Calculated properties

SiH(NMe2)3 adsorbed on Si(111), with one CH3 on each top Si atom, coverage 0.87 per nm², intact
functional: HSE06-D3//r2SCAN+rVV10
remark: not checked against measurements
E_slab+ads − E_slab − E_ads,free: -0.53 eV